Calculated properties

cubic GaAl3P4 (No. 215), Hf replacing Al (HfAl), atomically ordered alloy; DD-RSH-CAM; nearest-neighbour distance dNN of Hf (neighbour: P), charge +1 2.51 Å; magnitude of the Hf displacement from its lattice site for defect charge +1 0.02 Å; nearest-neighbour distance dNN of Hf (neighbour: P), charge 0 2.51 Å; magnitude of the Hf displacement from its lattice site for defect charge 0 0.01 Å